Computed values

[rSCAN] Na2 O1 S1 (P31m) (remark: doubtful: it includes the strain energy of another functional's geometry): enthalpy of formation = -1.14 eV/atom
[PET-OMAD-S (machine-learned potential)] Ga5 Li2 (P4/mbm): arithmetic mean of the Voigt and Reuss shear moduli = 19.65 GPa, Young's modulus E in the Hill approximation = 51.97 GPa, elastic stiffness constant C11 = 80.70 GPa, elastic stiffness constant C12 = 39.63 GPa, elastic stiffness constant C13 = 29.21 GPa, elastic stiffness constant C33 = 81.31 GPa
[DFT (PBEsol)] C4 V3 Zr3 (P3m1): magnetic moment per atom = 0.20 μB/atom
[PBE+D4] InGaN2 (P-4m2), +1% biaxial strain in the (001) plane (remark: without LO-TO splitting): top zone-centre optical mode = 600 cm^-1